Calculated properties

At the r2SCAN level, GaCu₂Mn (space group F4̄3m) shows a crystal density of 8.091 g/cc, an avg. NN distance r_NN of 2.560 angstrom, a lattice parameter a of 5.912 angstrom and a shortest interatomic distance involving Cu of 2.560 angstrom.
According to rSCAN, GeHfO₃ (space group R3m) has a calculated E_gap of 4.01 eV.
According to r2SCAN, CoCu₂S₃ (space group Pmmn) (ε = +1% along [001], all other strain components zero) has a calculated E_gap of 0.00 eV.
According to PBEsol, Al₅InP₂As₄ (space group P3m1) has a threshold energy for strong absorption (10 per micrometer) of 2.470 eV, a reflectance R at λ = 589 nm of 34.20 %, a refractive index at 589 nm of 3.812, an extinction coefficient at 589 nm of 0.135, a refractive index at 193 nm of 1.166 and an extinction coefficient at 193 nm of 2.629.
At the r2SCAN level, Al₆W₂Ta (space group C222) shows a density of states within about 0.2 eV of the Fermi energy of 0.665 states/eV per atom.
According to HSE06, Cd₂Cr₄CAs (space group P3̄m1) (remark: not the ground state; doubtful) has a density of states within about 0.2 eV of the Fermi energy of 0.555 states/eV per atom.
According to TASK, ZnMoF6 (space group P4/mmm) (P4/mmm order with 67% unlike pairs) has a largest on-site spin moment of 1.815 μB.
According to PBEsol, Cr₄LuC₄ (space group I4/m) has an atomic volume of 10.2 Å³ per atom.
According to HSE12, ZnCu₂W (space group P4/mmm) has a calculated E_gap of 0.00 eV.
At the r2SCAN level, NiPt₂Fe (space group P4/mmm) shows an atomic volume of 13.5 Å³ per atom.
At the LDA level, Ir₃Re (space group P6₃/mmc) (remark: doubtful) shows a density of states within about 0.2 eV of the Fermi energy of 0.781 states/eV per atom.
According to r2SCAN, Y2Cd3Si2 (space group C2/m) (on the lattice of Y2Al3Si2) has an avg. NN distance r_NN of 2.600 angstrom and a d_avg (Cd site to first-shell neighbours) of 2.911 angstrom.
According to LDA, VTi₃O₈ (space group C222) (-2.25% equibiaxial strain in (100)) has a calculated E_gap of 0.00 eV.
At the v2-sregTM level, Mn₃CoFe₂ (space group P2/m) (under an applied pressure of 4 GPa) shows a calculated E_gap of 0.00 eV.
According to rev-vdW-DF2, SnMnS₃ (space group P2₁/m) (ferromagnetic (010) planes stacked antiferromagnetically) has a crystal density of 3.902 g/cc and an avg. NN distance r_NN of 2.385 angstrom.
According to HSE06, Se (space group Pm-3m) has a density of states within about 0.2 eV of the Fermi energy of 0.445 states/eV per atom and a ⟨v_F⟩ of 17.64 10⁵ m/s.